Simulation summary

crystal; theory; remark; single-path rate of terrace migration by hopping at 25 °C [s⁻¹]; single-path rate of terrace migration by hopping at 100 °C [s⁻¹]
isolated Rh atom adsorbed at the B-type ledge of Au(111) (triangular microfacet geometry); transition-state theory on r²SCAN+rVV10; "this method missed its lab check on barriers; the adatom is metastable, as it's lower once it enters or rearranges the surface; functionals disagree on its spin"; 2.3e+10; 5.7e+10